First-principles data

the step in which adsorbed CH2 and adsorbed O react to give adsorbed CH and adsorbed OH on Ru(10-11) was studied in RPBE//rev-vdW-DF2 (remark: not checked against measurements), where its reaction energy (each species adsorbed separately) equals -0.24 eV.